Computed values

DFT-r2SCAN run on triclinic HO3SeTl (space group P-1, triclinic) finished: me* (3° from [011]) = 0.52 m_0, electron effective mass at 11° from the normal to the bc plane = 0.78 m_0, me* (15° from [01−1]) = 0.93 m_0
DFT-r2SCAN run on orthorhombic F4H2Mg3O2 (space group Pnnm, orthorhombic) finished: me*[010] = 0.50 m_0, electron effective mass along a = 0.51 m_0, effective electron mass in the c direction = 0.51 m_0
DFT-r2SCAN run on CuGaZrS3 (space group Cmcm) finished: electron effective mass along a = 0.29 m_0, effective electron mass in the c direction = 6.3 m_0, me*[010] = 6.8 m_0
r2SCAN+U run on monoclinic AgMnO7P2 (space group P2_1/c, monoclinic) finished: electron effective mass at 11° from c* = 4.0 m_0, me*[010] = 8.1 m_0, me* (11° from [100]) = 11 m_0
r2SCAN+rVV10 run on monoclinic nitryl tetranitratoaurate (space group P2_1/c, monoclinic) finished: electron effective mass at 8° from c* = 8.3 m_0, me* (8° from [100]) = 14 m_0
DFT-r2SCAN run on monoclinic aluminium orthovanadate (space group P2/c, monoclinic) finished: effective mass mn* for electrons 2° away from the c axis = 1.8 m_0, me*[010] = 2.6 m_0, electron effective mass at 2° from the normal to the bc plane = 7.7 m_0
r2SCAN+rVV10 run on monoclinic BaCuSbSe3 (space group P2_1/m, monoclinic) finished: me*[010] = 0.15 m_0, electron effective mass at 7° from the normal to the bc plane = 0.41 m_0, effective mass mn* for electrons 7° away from the c axis = 4.9 m_0
r2SCAN+U+rVV10 run on orthorhombic BrCl3MnTl2 (space group Immm, orthorhombic) finished: electron effective mass along a = 0.35 m_0, me*[010] = 0.57 m_0, effective electron mass in the c direction = 23 m_0
r2SCAN+U+rVV10 run on FePdBr6 (space group C2/m) finished: me* (2° from [10−1]) = 0.38 m_0, me* (2° from [101]) = 2.3 m_0, me*[010] = 3.1 m_0
DFT-r2SCAN run on triclinic Nb2O11Sr6 (space group P1, triclinic) finished: me* (6° from [1−1−1]) = 1.7 m_0, me* (19° from [110]) = 2.0 m_0, effective electron mass along a direction 22° from [010] = 2.6 m_0
r2SCAN+U run on trigonal CaCoO6Os (space group P312, trigonal) finished: electron effective mass in the ab plane = 6.3 m_0, effective electron mass in the c direction = 14 m_0
r2SCAN+rVV10 run on orthorhombic BaMnSrTe3 (space group Cmcm, orthorhombic) finished: electron effective mass along a = 0.37 m_0, me*[010] = 0.64 m_0, effective electron mass in the c direction = 0.74 m_0
r2SCAN+rVV10 run on triclinic C36H30N4 (space group P-1, triclinic) finished: effective electron mass along a direction 6° from [010] = 2.1 m_0, me* (2° from [100]) = 22 m_0
r2SCAN+rVV10 run on orthorhombic Se3TaTl (space group Pnma, orthorhombic) finished: me*[010] = 0.25 m_0, electron effective mass along a = 1.8 m_0, effective electron mass in the c direction = 2.2 m_0
r2SCAN+rVV10 run on monoclinic elemental selenium (space group C2/m, monoclinic) finished: me*[010] = 0.23 m_0, me* (3° from [10−1]) = 0.28 m_0, electron effective mass at 28° from c* = 0.44 m_0
r2SCAN+rVV10 run on monoclinic Hf2MnSe6Tl2 (space group C2/m, monoclinic) finished: electron effective mass along a = 0.39 m_0, me*[010] = 1.7 m_0, conduction-band effective mass normal to the (001) plane = 2.3 m_0
r2SCAN+U run on triclinic B2BaCrO6 (space group P-1, triclinic) finished: me* (10° from [110]) = 0.59 m_0, me* (10° from [1−10]) = 1.5 m_0, electron effective mass at 8° from c* = 5.7 m_0
r2SCAN+rVV10 run on tetragonal CaRbSb (space group P4/nmm, tetragonal) finished: electron effective mass in the ab plane = 0.92 m_0, effective electron mass in the c direction = 0.44 m_0
DFT-r2SCAN run on orthorhombic ClMoNdO4 (space group Pbam, orthorhombic) finished: effective electron mass in the c direction = 1.6 m_0, electron effective mass along a = 1.7 m_0
r2SCAN+rVV10 run on hexagonal tungsten(IV) selenide (space group P-6m2, hexagonal) finished: electron effective mass in the ab plane = 0.56 m_0, effective electron mass in the c direction = 0.56 m_0
DFT-r2SCAN run on monoclinic IK2O6Rb3 (space group C2/m, monoclinic) finished: electron effective mass at 7° from c* = 0.46 m_0, me* (7° from [100]) = 0.49 m_0, me*[010] = 0.53 m_0
r2SCAN+rVV10 run on monoclinic ordered K0.5Na0.5TlI2 (space group P2/m, monoclinic) finished: me* (3° from [101]) = 0.34 m_0, electron effective mass along [10−1] = 0.80 m_0, me*[010] = 0.86 m_0
r2SCAN+rVV10 run on orthorhombic C5H5NOS (space group Pna2_1, orthorhombic) finished: effective electron mass in the c direction = 6.0 m_0, me*[010] = 7.4 m_0, electron effective mass along a = 22 m_0
r2SCAN+rVV10 run on RaCeCuS3 (space group Cmcm) finished: electron effective mass along a = 0.43 m_0, me*[010] = 0.72 m_0, effective electron mass in the c direction = 1.0 m_0
r2SCAN+rVV10 run on triclinic C26H22N4O10Zn2 (space group P-1, triclinic) finished: me* (4° from [110]) = 5.2 m_0, electron effective mass at 12° from c* = 22 m_0, me* (11° from [1−10]) = 23 m_0
r2SCAN+rVV10 run on rhombohedral Dy3HfRb3Se8 (space group R-3m, rhombohedral) finished: electron effective mass in the ab plane = 0.47 m_0, effective electron mass in the c direction = 1.4 m_0
DFT-r2SCAN run on Rb4MgF6 (space group R-3c) finished: electron effective mass in the ab plane = 0.56 m_0, effective electron mass in the c direction = 0.57 m_0
r2SCAN+U run on monoclinic Bi2NiO6Sn (space group P2_1/c, monoclinic) finished: me*[010] = 1.1 m_0, me* (16° from [100]) = 2.1 m_0, electron effective mass at 16° from c* = 2.9 m_0
r2SCAN+rVV10 run on rhombohedral AsCl6NaTl2 (space group R-3, rhombohedral) finished: electron effective mass in the ab plane = 0.96 m_0, effective electron mass in the c direction = 0.60 m_0
r2SCAN+rVV10 run on C11H7Cl3N2O (space group P-1) finished: me* (23° from [101]) = 2.9 m_0, me* (22° from [10−1]) = 5.8 m_0, effective electron mass at 7° to the b* axis = 21 m_0
DFT-r2SCAN run on BaAgPdF6 (space group P1) finished: effective electron mass along a direction 6° from [010] = 2.1 m_0, me* (7° from [100]) = 18 m_0, electron effective mass at 4° from c* = 28 m_0
r2SCAN+rVV10 run on rhombohedral Cl9Cs3Sc2 (space group R-3c, rhombohedral) finished: electron effective mass in the ab plane = 40 m_0, effective electron mass in the c direction = 4.5 m_0